Computed values

* IrLa2Ge in P21/m, monoclinic, (20-1) slab: r2SCAN work function 2.8 eV
* SrB4Se7 in Pmn21, orthorhombic: HSE06 calculated least direct gap 3.17 eV, calculated band gap with spin-orbit coupling 3.05 eV
* IrCa5 in Pnma, orthorhombic: r2SCAN shear modulus 16 GPa, Young's modulus 39 GPa
* Ag3In2P3O12 in C2/c, monoclinic: r2SCAN+rVV10 volume 12 Å³/atom
* HfW2O8 in C2/c, gap: HSE06, wavelength: 589, thickness: 500: r2SCAN with independent particles and HSE06's gap spread of the onset of absorption between polarisations 0.17 eV, absorption coefficient at 589 nm 0.00 per μm, limiting solar efficiency of a film 500 nm thick 0.0 %, electronic permittivity by independent particles 4.29, Abbe number 33.7
* In2CoZr6 in P-62m, hexagonal: r2SCAN (remark: the magnetic order is undecided) largest atomic moment 0.14 μB, magnetisation 0.10 T, size of the spin polarisation at Fermi level 7 %
* kyanite (Al2SiO5) in P-1: r2SCAN, without spin-orbit coupling, averaged at 300 K, over all directions mean hole mass 2.74 mₑ
* Hf3Li4S8 in R-3m, rhombohedral: HSE06 calculated band gap 1.5 eV
* WLiO3 in R3c, rhombohedral, (01-12) slab: r2SCAN surface energy 1.2 J/m2
* Cu7PdSb8F48 in C2/m: r2SCAN energy of formation -2.2 eV/atom
* Sr7ZrB6O18 in R-3, rhombohedral: r2SCAN volume 13 Å³/atom
* ditellurium pentoxide in P21, monoclinic, P on the Te site (PTe): the study of a defect (r2SCAN, along one configuration coordinate) width of the defect's emission band at half its height, at 300 K 0.70 eV, defect's Huang-Rhys factor 30.3